compound  symmetry  system  functional  remark  result
cubic AgAu7  Fm-3m, cubic  -  r2SCAN+rVV10  -  DOS near E_F (about ±0.2 eV) 0.287 states/eV per atom
tetragonal Au2Mo3  I4/mmm, tetragonal  -  LDA  -  DOS near E_F (about ±0.2 eV) 0.739 states/eV per atom
rhombohedral VNiLa2O6  R-3, rhombohedral  -  PBEsol  not the ground state  DOS near E_F (about ±0.2 eV) 0.563 states/eV per atom; spin polarisation near the Fermi level 46.84 %; maximum local spin moment 1.401 μB
tetragonal CoMo8  I4/mmm, tetragonal  -  r2SCAN  -  DOS near E_F (about ±0.2 eV) 0.717 states/eV per atom; spin polarisation near the Fermi level 9.33 %; Hill-averaged shear modulus G_H 110.7 GPa; Hill Young's modulus E_H 290.6 GPa; second-order elastic constant C11 412.9 GPa; second-order elastic constant C12 178.8 GPa
W2CoAg  Pmm2  at 4 GPa  vdW-DF  -  DOS near E_F (about ±0.2 eV) 0.817 states/eV per atom; ⟨v_F⟩ 3.327 10⁵ m/s
rhombohedral CrZr4N5  R-3m, rhombohedral  +1.2% uniaxial strain along [0001]  TASK  -  DOS near E_F (about ±0.2 eV) 0.303 states/eV per atom; spin polarisation near the Fermi level -5.05 %; maximum local spin moment 2.753 μB
monoclinic PtTi3Si4  Pm, monoclinic  -1.5% uniaxial strain along [001]  PBEsol  -  DOS near E_F (about ±0.2 eV) 0.651 states/eV per atom; strain energy 1.088 meV atom⁻¹; tension-positive uniaxial stress -1.422 GPa
Ta2Mo5  R-3m  +1% biaxial strain in the (10-10) plane  PBEsol  -  DOS near E_F (about ±0.2 eV) 0.470 states/eV per atom; strain energy 3.822 meV atom⁻¹; average in-plane stress (tensile positive) 4.024 GPa
rhombohedral RhKF6  R-3, rhombohedral  +1% biaxial strain in the (10-10) plane  LDA  -  DOS near E_F (about ±0.2 eV) 0.787 states/eV per atom; spin polarisation near the Fermi level -99.49 %; maximum local spin moment 1.103 μB
PdPt5  C2/m  at 2.5 GPa  r2SCAN  -  DOS near E_F (about ±0.2 eV) 1.698 states/eV per atom
C49 TiSi2  Cmcm, orthorhombic  -  HSE06  -  DOS near E_F (about ±0.2 eV) 0.193 states/eV per atom
VCo3  I4/mmm  on the lattice of VPd3  r2SCAN  doubtful  DOS near E_F (about ±0.2 eV) 0.943 states/eV per atom; ⟨v_F⟩ 2.967 10⁵ m/s; spin polarisation near the Fermi level -36.71 %; maximum local spin moment 2.183 μB
B2 RuV  -  at 16 GPa  MS-PBEl  -  DOS near E_F (about ±0.2 eV) 1.437 states/eV per atom; ⟨v_F⟩ 3.479 10⁵ m/s
cubic CdIr7  Fm-3m, cubic  -  SCAN  doubtful  DOS near E_F (about ±0.2 eV) 0.764 states/eV per atom
tetragonal AgPd2Cr  P4/mmm, tetragonal  at 16 GPa  PBEsol  -  DOS near E_F (about ±0.2 eV) 0.751 states/eV per atom; ⟨v_F⟩ 3.083 10⁵ m/s; spin polarisation near the Fermi level 80.56 %; maximum local spin moment 3.047 μB; atomic orbital magnetic moment (most magnetic element) 0.005 μB
orthorhombic CoIrZr  Imma, orthorhombic  -1.5% biaxial strain in the (010) plane  PBEsol  -  DOS near E_F (about ±0.2 eV) 1.116 states/eV per atom; strain energy 9.968 meV atom⁻¹; average in-plane stress (tensile positive) -7.236 GPa